Computed values

We ran DFT (PBEsol) on Ti2HfMoC4 [P2/m] and found that its compression modulus is 284 GPa. When SrY₂Te₄ [No. 10] is calculated with DFT (PBEsol), the compression modulus is 33 GPa.